DFT results

| Formula | Symmetry | Functional | Bulk modulus B0 [GPa] |
|---|---|---|---|
| V3Mo2Ru | Cmmm | PET-MAD-S 1.6 (machine-learned potential) | 177 |
| IrRhSi2Zn4 | P-6m2 | PET-MAD-S 1.6 (machine-learned potential) | 143 |
| GeO8SiSn2 | C2 | MACE-MPA-0 (machine-learned potential) | 17 |
| MoNi3Ru4 | Pmm2 | hybrid DFT (HSE06) | 287 |